Q: What does r2SCAN give for Cs1 K1 Rb1 Sb1 (space group F-43m)?
A: The Poisson's ratio ν<sub>H</sub> in the Hill approximation is 0.247, the isotropic aggregate V<sub>P</sub> is 2.598 km s⁻¹, the transverse acoustic velocity v<sub>T</sub> in polycrystalline form is 1.506 km s⁻¹ and the θ<sub>D</sub> from the mean sound velocity is 142.6 K.

Task: estimate the PBEsol result for As1 Ba1 In1 O6 Sr1 (space group F-43m).
Answer: Poisson's ratio ν<sub>H</sub> in the Hill approximation 0.261, isotropic aggregate V<sub>P</sub> 6.348 km s⁻¹, transverse acoustic velocity v<sub>T</sub> in polycrystalline form 3.611 km s⁻¹ and θ<sub>D</sub> from the mean sound velocity 512.7 K

Task: estimate the optB86b-vdW result for In1 Ir3 (space group Pm-3m).
Answer: Poisson's ratio ν<sub>H</sub> in the Hill approximation 0.347, isotropic aggregate V<sub>P</sub> 4.558 km s⁻¹, transverse acoustic velocity v<sub>T</sub> in polycrystalline form 2.204 km s⁻¹ and θ<sub>D</sub> from the mean sound velocity 295.1 K

Q: What does r2SCAN give for CaLaRhCo (space group Amm2) (remark: doubtful: it relaxed to a cell whose proportions differ from the given one's by over 8%)?
A: The Poisson's ratio ν<sub>H</sub> in the Hill approximation is 0.328, the isotropic aggregate V<sub>P</sub> is 3.524 km s⁻¹, the transverse acoustic velocity v<sub>T</sub> in polycrystalline form is 1.782 km s⁻¹ and the θ<sub>D</sub> from the mean sound velocity is 206.4 K.